First-principles data

ωB97X-D3(BJ) gives the product complex of the gas-phase protolysis Rh(hfac)(CO)2 + H2O2 → Rh(OOH)(CO)2 + Hhfac (singlet; Hhfac: hexafluoroacetylacetone (enol), hfac: hexafluoroacetylacetonate) a Rh-O distance (bond that the reaction breaks) of 3.29 Å, a Rh-O Mayer bond order (bond that the reaction breaks) of 0.02, a H-O distance (bond that the reaction breaks) of 1.68 Å, a H-O Mayer bond order (bond that the reaction breaks) of 0.13, a Rh-O distance (bond that the reaction forms) of 1.99 Å and a Rh-O Mayer bond order (bond that the reaction forms) of 0.84.